Task: estimate the LAK ΔSCF on r²SCAN geometries result for a Zn atom (neighbours O at 1.89, 1.95, 1.97 and 2.03 Å; nearest metal Ga at 2.88 Å; 3.46 Å from the defect) at an O vacancy (charge +2; the missing O was bonded to 2 Ga and 1 Zn; nearest metals Ga at 2.2 Å, Zn at 2.3 Å, Ga at 2.6 Å, Zn at 3.0 Å and Ga at 3.3 Å) in low-density non-crystalline InGaZnO4 (mass density 5.24 g/cm³) (remark: not checked against measurements; a learned potential made the glass; the structure isn't a minimum in HSE06; includes a lasting rearrangement of the glass; without the cell's charged background, about 0.2 eV higher per unit of positive charge).
Answer: core-level Zn 2p binding-energy shift (relative to its element's mean in the defect-free film) -0.39 eV